crystal  space group  method  result
FFe2Li2O9P2  P1  r2SCAN+U  hole effective mass at 9° from the b axis 7.0 m_e; m* of holes at 23° from the normal to (100) 8.1 m_e; m*h (8° off [10−1]) 16 m_e
CoO2  Pnnm  r2SCAN+U  bulk resistivity times mean free path along the axis where the product is largest 786 ×10⁻¹⁶ Ω m²; spin polarisation of the current -100 %
AgBaCa2  P4/mmm  DFT-r2SCAN  Ca–Ag nearest-neighbor distance 3.23 Å; first-neighbor distance r(Ba–Ba) 3.82 Å
CaCl6Na2V  R3  r2SCAN+U  VB effective density of states at room temperature 1.2e+21 cm^-3; energy separation to the next valence band of the same spin 0.00 eV; energy distance to the opposite-spin VBM 2.26 eV
Sc4Rh7Si6  Im-3m  DFT-r2SCAN  enthalpy of formation -1.1 eV/atom
LaCm3O4Br4  Amm2  r2SCAN+rVV10 shifted to the HSE06 gap  optical absorption edge at 1 μm⁻¹ (direct transitions only) 5.47 eV; calculated absorption edge offset above Eg 0.09 eV; optical absorption edge at 10 μm⁻¹ (direct transitions only) 5.69 eV; direct optical absorption coefficient α at λ = 589 nm 0.00 per μm; theoretical maximum power conversion efficiency of a 0.5 μm thick solar cell from direct absorption 0.0 %
AuFO2  C2221  r2SCAN + spin-orbit coupling  r²SCAN bandgap including SOC 0.93 eV
Ag(PF6)2  P-1  r2SCAN+rVV10  VB effective density of states at room temperature 6.7e+20 cm^-3; energy separation to the next valence band of the same spin 0.51 eV; energy distance to the opposite-spin VBM 0.14 eV
RbWSbO6  Ima2  DFT-r2SCAN  average Bader charge of Rb 0.92 e; average Bader charge of W 3.17 e; average Bader charge of Sb 3.16 e; average Bader charge of O -1.21 e
Fe2P-type GePt2  -  DFT-r2SCAN  free-carrier plasma frequency 4.26 eV; root mean square (RMS) electron velocity on the Fermi surface 7.50 ×10⁵ m/s; resistivity–mean free path product (ρλ) 20.9 ×10⁻¹⁶ Ω m²; min. plasma freq. 3.77 eV; highest plasma frequency ωp in any direction 5.10 eV; figure of merit ρλ along the optimal transport axis 14.6 ×10⁻¹⁶ Ω m²
NbPt2  Immm  DFT-r2SCAN  stiffness coefficient c11 421 GPa; stiffness coefficient c12 223 GPa; stiffness coefficient c13 125 GPa; stiffness coefficient c22 382 GPa; stiffness coefficient c23 226 GPa; stiffness coefficient c33 434 GPa
CeCoCsSe3  Cmcm  r2SCAN+rVV10  enthalpy of formation -1.4 eV/atom